We ran DFT-HSE06 on Cu2Fe3Sb(PO4)6 in P1 and found that its calculated bandgap is 2.9 eV.
When LiBaAgAs2 in I-4m2 is calculated with DFT-r2SCAN, the calculated bandgap is 0.0 eV.
We ran DFT-HSE06 on Rb3InO3 in C2/m and found that its calculated bandgap is 3.4 eV.
We ran DFT-r2SCAN on gamma-Ni31Si12 and found that its calculated bandgap is 0.0 eV.